Calculated properties

* AlN(10-10) surface with each top-layer Al capped by one NH2 and each top-layer N by one H, band of the N-H stretch of NH bonded to Al and Hf (one mode per cell) at the reacting site after the step N-H* + N-Hf(NH2)3* → (N)2Hf(NH2)2* + NH3 (earlier: HfCl4 binds at N-H and loses Cl as HCl, then NH3 replaces the grafted group's Cl with NH2, releasing HCl (three times)), lateral cell size 0.9 nm²: PBEsol (remark: the product may have lower forms) wave number (harmonic) 3463 cm-1
* α-cristobalite SiO2(101) with 4.9 single silanols per nm², loss peak (mostly the Si-O stretch of O bonded to Hf and Si) in the infrared difference spectrum (after less before, reacting groups only, field normal to the surface, 20 cm-1 line width) of the step Hf-O-H* + Hf(NMe2)4 → Hf-O-Hf(NMe2)3* + HNMe2 (earlier: HfCl4 binds at O-H and loses Cl as HCl, then H2O replaces the grafted group's Cl with OH, releasing HCl (three times)), 1.6 nm² cell: r²SCAN+rVV10 (remark: such values missed their lab check in r2SCAN+rVV10; the product may have lower forms) wave number (harmonic) 1055 cm-1
* bare Mo(110) surface, gain peak (mostly the symmetric stretch of H bonded to Mo and Si) in the infrared difference spectrum (after less before, reacting groups only, field normal to the surface, 20 cm-1 line width) of the step SiH4 → SiH3* + H*, lateral cell size 1.1 nm²: r²SCAN+rVV10 (remark: such values missed their lab check in r2SCAN+rVV10; the product may have lower forms) wave number (harmonic) 1509 cm-1
* β-phase Si3N4 (0001) surface with areal densities of 6.0 OH/nm² and 6.0 NH/nm², gain peak (mostly the rock of CH3 bonded to N) in the infrared difference spectrum (after less before, reacting groups only, field normal to the surface, 20 cm-1 line width) of the step O-H* + Hf(NMe2)4 → O-Hf(NMe2)3* + HNMe2, lateral cell size 1.5 nm²: r²SCAN+rVV10 (remark: such values missed their lab check in r2SCAN+rVV10; the product may have lower forms) wave number (harmonic) 1287 cm-1
* 4H-SiC (P63mc), S on C's site next to interstitial N, 4H polytype, charge -1, Cs symmetry, local vibrational mode: the only one: PBEsol at r²SCAN's lattice wave number within the harmonic approximation 1005 cm-1
* hydroxylated hexagonal La2O3(0001) at a coverage of 10.0 OH per nm², band of the O-H stretch of weakly hydrogen-bonded OH bonded to three La (the lower in wavenumber of 2 such; one mode per cell) at the reacting site after the step O-HfCl3* + H2O → O-HfCl2(OH)* + HCl (earlier: HfCl4 binds at O-H and loses Cl as HCl), lateral cell size 1.2 nm²: r²SCAN+rVV10 (remark: such values missed their lab check in r2SCAN+rVV10; one of several forms of this termination; the product may have lower forms) wave number (harmonic) 3657 cm-1, harmonic wavenumber with deuterium substituted for hydrogen 2662 cm-1
* In1 P1, complex formed by Cd substituting for In and a P-on-In antisite, charge +1, Cs symmetry, local vibrational mode: the 2nd highest of 9 found about its light atoms: PBEsol at r²SCAN's lattice (remark: further local modes may be missing) ω_harm (64-site cell, 1 k-point) 369 cm-1
* C-type Y2O3, complex formed by N substituting for O and the Y vacancy, charge 0, C1 symmetry, local vibrational mode: the only one, mainly a stretch of O-N: PBEsol at r²SCAN's lattice (remark: its lab check passed, but had no case like this) wave number within the harmonic approximation 1444 cm-1